Formula; Space group; Case; Method; Remark; Surface energy [J/m2]
NiCuAl; P3m1; (11-20) surface, 6.7 Å thick film; EAM (force field); -; 1.53
NiCu2; Immm; (100) surface, 5.0 Å film; DFT-PBE; doubtful: it includes the strain energy of another functional's geometry; 1.84
YAgTe2; P-421m; (100) surface, 17.3 Å film; PET-OMAD-S (machine-learned potential); -; 0.48
TaW3Ag; Cm; (010) surface, 4.6 Å film; DFT-PBE; -; 2.34